{"compound": "Zr4Nb4Sn3Ge", "space_group": "Amm2", "method": "rVV10", "remark": "doubtful: it includes the strain energy of another functional's geometry", "enthalpy of mixing ΔH_mix from the I4/mmm end members ZrNbSn and ZrNbGe [meV per atom]": 18.91}
{"compound": "Zr2Nb2SnGe", "space_group": "Cmcm", "method": "HSE", "remark": "doubtful: the cell and its end members may not have kept one structure", "enthalpy of mixing ΔH_mix from the I4/mmm end members ZrNbSn and ZrNbGe [meV per atom]": 35.29}
{"compound": "Zr4Nb4SnGe3", "space_group": "Amm2, #38", "method": "rVV10", "remark": "doubtful: it includes the strain energy of another functional's geometry", "enthalpy of mixing ΔH_mix from the I4/mmm end members ZrNbSn and ZrNbGe [meV per atom]": 20.68}